| compound | system | method | bond distance between the zirconium centre and the carboxyl O donor atom [Å] | zirconium–amine nitrogen bond length [Å] | bond length d(Zr–N) to the ligand's ring donor atom [Å] | d_min(Zr–OH) [Å] | length of the longest zirconium–hydroxide bond [Å] |
|---|---|---|---|---|---|---|---|
| [Zr(C6H8N3O2)(OH)3]⁰(aq) | distorted octahedral, singlet, ligand bound by 1 amine N, 1 carboxyl O and 1 ring N, protonated at ring N; ligand, in any protonation state: L-histidinate | B3LYP-D4/C-PCM with no outer waters | 2.194 | 2.380 | 2.395 | 1.997 | 2.015 |